First-principles data

an α-In2Se3-type monolayer of GaInSeTe2 (Te-Ga-Se-In-Te from the bottom), the polar form is the one with its fourfold metal below, lowest form kept from a search in a 1×1 cell, on the polar form's lattice, space group P3m1 by r2SCAN+rVV10 (remark: not checked against measurements; the gap closes away from the polar form, so it's sensitive to the k-mesh; only roughly relaxed, and may have returned to the polar or another known form) -> relative energy (polar phase set to zero) 19.00 meV per 5-atom cell
an α-In2Se3-type monolayer of In2S3, at -4% biaxial strain, in a form with sixfold metals and the middle anion off-centre, on the polar form's lattice by GGA-PBEsol (remark: not checked against measurements) -> relative energy (polar phase set to zero) -141.30 meV per 5-atom cell
an α-In2Se3-type monolayer of Al2S2Se (S-Al-Se-Al-S from the bottom), in a form with sixfold metals and the middle anion off-centre, on its own relaxed lattice by r2SCAN meta-GGA (remark: not checked against measurements) -> relative energy (polar phase set to zero) 38.11 meV per 5-atom cell
an α-In2Se3-type monolayer of Al2SSe2 (Se-Al-S-Al-Se from the bottom), in a form with sixfold metals and the middle anion off-centre, on its own relaxed lattice by GGA-PBEsol (remark: not checked against measurements) -> relative energy (polar phase set to zero) 75.39 meV per 5-atom cell
monolayer Ga2SSe2 in the α-In2Se3 structure with atomic sequence Se–Ga–S–Ga–Se from bottom to top, octahedrally coordinated cations with a centred middle anion (AbCaB), lattice of the polar phase by DFT-LDA (remark: not checked against measurements) -> relative energy (polar phase set to zero) 486.14 meV per 5-atom cell
single-layer GaInSSe2 with the α-In2Se3 structure, layer sequence Se–Ga–S–In–Se from the bottom, AbCaB (6-fold/6-fold, centred middle anion) vs. polar phase with 4-fold metal at bottom, cell fixed at the polar one by r2SCAN meta-GGA (remark: not checked against measurements) -> relative energy (polar phase set to zero) 777.64 meV per 5-atom cell
an α-In2Se3-type monolayer of Ga2SeTe2 (Se-Ga-Te-Ga-Te from the bottom), the polar form is the one with its fourfold metal below, in a form with the polarity reversed, on its own relaxed lattice by DFT-LDA (remark: not checked against measurements; rough, as the gap is nearly or fully closed; the gap closes away from the polar form, so it's sensitive to the k-mesh) -> relative energy (polar phase set to zero) 57.94 meV per 5-atom cell
an α-In2Se3-type monolayer of Al2O3, in a form with sixfold metals and the middle anion centred (AbCaB), on the polar form's lattice by GGA-PBEsol (remark: not checked against measurements) -> relative energy (polar phase set to zero) -44.20 meV per 5-atom cell
an α-In2Se3-type monolayer of AlInSSe2 (Se-Al-S-In-Se from the bottom), the polar form is the one with its fourfold metal below, in a form with sixfold metals and the middle anion centred (AbCaB), on its own relaxed lattice by r2SCAN+rVV10 (remark: not checked against measurements) -> relative energy (polar phase set to zero) 447.00 meV per 5-atom cell
α-In2Se3-like monolayer Ga2Se3, in a form with sixfold metals and the middle anion off-centre, on its own relaxed lattice by DFT-LDA (remark: not checked against measurements; the gap closes away from the polar form, so it's sensitive to the k-mesh) -> relative energy (polar phase set to zero) 105.20 meV per 5-atom cell
an α-In2Se3-type monolayer of GaInSe2Te (Se-Ga-Te-In-Se from the bottom), the polar form is the one with its fourfold metal below, in the reversed form with its fourfold metal above, on the polar form's lattice by DFT-LDA (remark: not checked against measurements; the gap closes away from the polar form, so it's sensitive to the k-mesh) -> relative energy (polar phase set to zero) 213.30 meV per 5-atom cell
single-layer AlGaSSe2 with the α-In2Se3 structure, layer sequence Se–Al–S–Ga–Se from the bottom, the polar form is the one with its fourfold metal below, in a form with sixfold metals and the middle anion off-centre, on its own relaxed lattice by GGA-PBEsol (remark: not checked against measurements) -> relative energy (polar phase set to zero) -34.16 meV per 5-atom cell